Simulation summary

| crystal | space group | case | functional | computed bandgap [eV] |
|---|---|---|---|---|
| AlBaCu2(010) surface | Pmmn | slab thickness = 3.5 Å | HSE06 hybrid DFT | 0.0 |